rev-vdW-DF2 run on atomic Zn on Ir(111) finished: zero-point energy change on adsorption = 0.02 eV, net Bader charge on the adsorbate = 0.41 e, work function change on adsorption (one adsorbate per 1.03 nm²) = -0.56 eV, highest harmonic wavenumber of the adsorbate = 182 cm-1
rev-vdW-DF2 run on Hdmap adsorbed on Ni/Si-terminated NiSi(111), Hdmap: 1-dimethylamino-2-propanol finished: zero-point energy change on adsorption = 0.05 eV, net Bader charge on the adsorbate = -0.03 e, work function change on adsorption (one adsorbate per 1.16 nm²) = -1.08 eV, highest harmonic wavenumber of the adsorbate = 3673 cm-1
rev-vdW-DF2 run on Al(CH₂CHCH₂)(CH₃)₂/IrAl(110) with mixed Al/Ir termination (remark: some starts fell apart, so it may be short-lived) finished: zero-point energy change on adsorption = 0.05 eV, net Bader charge on the adsorbate = 0.25 e, work function change on adsorption (one adsorbate per 1.02 nm²) = -0.65 eV, highest harmonic wavenumber of the adsorbate = 3061 cm-1
rev-vdW-DF2 run on Rh(111) with adsorbed HCl finished: zero-point energy change on adsorption = 0.02 eV, net Bader charge on the adsorbate = 0.06 e, work function change on adsorption (one adsorbate per 1.01 nm²) = -0.41 eV, highest harmonic wavenumber of the adsorbate = 2612 cm-1
rev-vdW-DF2 run on SiCl3CH3 adsorbed on Ni-terminated δ-Ni2Si(100) (axes b < a < c) finished: zero-point energy change on adsorption = 0.01 eV, net Bader charge on the adsorbate = 0.01 e, work function change on adsorption (one adsorbate per 1.05 nm²) = -0.69 eV, highest harmonic wavenumber of the adsorbate = 3031 cm-1
rev-vdW-DF2 run on SiI3N(CH3)2 adsorbed on Si-terminated ZrSi2(021) (axes c < a < b) (remark: some starts fell apart, so it may be short-lived) finished: zero-point energy change on adsorption = 0 eV, net Bader charge on the adsorbate = -0.13 e, work function change on adsorption (one adsorbate per 0.92 nm²) = -0.74 eV, highest harmonic wavenumber of the adsorbate = 3018 cm-1
rev-vdW-DF2 run on Mo(321) with adsorbed MoO₂Br₂ (remark: some starts fell apart, so it may be short-lived) finished: zero-point energy change on adsorption = -0.01 eV, net Bader charge on the adsorbate = -2.17 e, work function change on adsorption (one adsorbate per 1.11 nm²) = 0.14 eV, highest harmonic wavenumber of the adsorbate = 529 cm-1
rev-vdW-DF2 run on RhCl₃ on Si-terminated MnP-type RhSi(011), axes b < a < c (remark: some starts fell apart, so it may be short-lived) finished: zero-point energy change on adsorption = 0.02 eV, net Bader charge on the adsorbate = -1.63 e, work function change on adsorption (one adsorbate per 1.58 nm²) = 0.46 eV, highest harmonic wavenumber of the adsorbate = 294 cm-1
rev-vdW-DF2 run on RuO₄/RuSi(110) (CsCl-type, Ru/Si-terminated) finished: zero-point energy change on adsorption = 0.01 eV, net Bader charge on the adsorbate = -3.76 e, work function change on adsorption (one adsorbate per 0.97 nm²) = 0.80 eV, highest harmonic wavenumber of the adsorbate = 626 cm-1
rev-vdW-DF2 run on SiCl₃CH₃ adsorbed on Si-terminated t-WSi₂(112) finished: zero-point energy change on adsorption = 0.01 eV, net Bader charge on the adsorbate = -0.03 e, work function change on adsorption (one adsorbate per 1.24 nm²) = 0.02 eV, highest harmonic wavenumber of the adsorbate = 3033 cm-1
rev-vdW-DF2 run on CH₃Br on Si-terminated hexagonal MoSi₂(10-11) finished: zero-point energy change on adsorption = 0.02 eV, net Bader charge on the adsorbate = 0.04 e, work function change on adsorption (one adsorbate per 1.07 nm²) = -0.45 eV, highest harmonic wavenumber of the adsorbate = 3101 cm-1
rev-vdW-DF2 run on surface-bound NO on silicon-terminated Mo₃Si(110) finished: zero-point energy change on adsorption = 0.07 eV, net Bader charge on the adsorbate = -0.48 e, work function change on adsorption (one adsorbate per 1.35 nm²) = 0.22 eV, highest harmonic wavenumber of the adsorbate = 1693 cm-1